rev-vdW-DF2 predicts that an ordered monolayer of the thiol C11H24OS (R-SH → RS* + H*, R = 11-hydroxyundecyl, H* on a surface anion) on unmodified AlN (10-10) surface (areal density 4.32 nm⁻², 2-molecule supercell) (remark: this kind of calculation missed its lab check) has a monolayer thickness (from the uncoated surface's top atom to the molecules', not counting H) of 13.5 Å.

rev-vdW-DF2 gives an ordered monolayer of the carboxylic acid C5H10O2 (R-COOH → RCOO* + H*, R = butyl, H* on a surface anion) on clean h-La2O3(0001) surface (areal density 2.99 nm⁻², 2-molecule supercell) (remark: this kind of calculation missed its lab check; includes a rearrangement of the surface) a monolayer thickness (from the uncoated surface's top atom to the molecules', not counting H) of 4.6 Å.

rev-vdW-DF2 predicts that an ordered monolayer of the amine C12H27N (R-NH2 → RNH2*, R = dodecyl) on clean tetragonal W2N(001) with the β-Mo2N structure (areal density 3.64 nm⁻², 2-molecule supercell) (remark: this kind of calculation missed its lab check) has a monolayer thickness (from the uncoated surface's top atom to the molecules', not counting H) of 11.7 Å.

rev-vdW-DF2 gives an ordered monolayer of the amine C8H19N (R-NH2 → RNH2*, R = octyl) on bare CoSi2(111), ending in a Si-Co-Si trilayer (areal density 3.28 nm⁻², 2-molecule supercell) (remark: this kind of calculation missed its lab check) a monolayer thickness (from the uncoated surface's top atom to the molecules', not counting H) of 8.0 Å.

rev-vdW-DF2 predicts that an ordered monolayer of the alcohol C12H26O (R-OH → RO* + ½ H2, R = dodecyl) on unmodified RuAl (110) surface (areal density 3.19 nm⁻², 2-molecule supercell) (remark: this kind of calculation missed its lab check; r2SCAN+rVV10's magnetism here may be an artefact) has a monolayer thickness (from the uncoated surface's top atom to the molecules', not counting H) of 10.5 Å.

rev-vdW-DF2 gives an ordered monolayer of the carboxylic acid C7H6O2 (R-COOH → RCOO* + ½ H2, R = phenyl) on bare Ag(111) (4.63 molecules per nm², 2 per cell) (remark: this kind of calculation missed its lab check) a monolayer thickness (from the uncoated surface's top atom to the molecules', not counting H) of 6.8 Å.

rev-vdW-DF2 predicts that an ordered monolayer of the alcohol C4H10O (R-OH → RO* + ½ H2, R = butyl) on pristine Pt(111) (areal density 4.28 nm⁻², 2-molecule supercell) (remark: this kind of calculation missed its lab check) has a monolayer thickness (from the uncoated surface's top atom to the molecules', not counting H) of 5.0 Å.